We ran transition-state theory on optB88-vdW//r²SCAN+rVV10 (no better than guessing on published processes) on the initial uptake of tetrakis(dimethylamido)molybdenum with no inhibitor on wurtzite CoO(0001) with 5.7 bridging OH per nm² (a model of cobalt's native oxide) versus amorphous SiO2 with 4.1 OH per nm² (precursor supplied at 10 Pa) (remark: r2SCAN+rVV10 missed its lab check on sticking probabilities; first steps on ideal surfaces, not a film's selectivity; one patch of a glass that a learned potential made; the slab has a lower form; this approach missed its lab check on selectivity; this method nearly closes the oxide's gap; uptake on SiO2 may be too high) and found that its log₁₀ of the uptake-rate ratio of oxidized Co to SiO₂ at 150 °C is 0.0, its log₁₀ of the uptake-rate ratio of oxidized Co to SiO₂ at 250 °C is 0.0 and its log₁₀ of the uptake-rate ratio of oxidized Co to SiO₂ at 350 °C is 0.0.